crystal & system & method & remark & shortest Co–Cu interatomic distance [Å] & Bader charge on the cobalt solute [e] & Δδn (normal expansion, relative to clean GB) [Å] & magnetic moment at the Co solute site [Bohr magnetons] \\
\hline
Co at the Σ5 (210)[001] symmetric tilt grain boundary in fcc Cu & substitutional at Cu site, 1.17 solute atoms/nm² & DFT (r2SCAN) & the solute's site lies off the boundary plane & 2.46 & 0.24 & 0.00 & 1.89 \\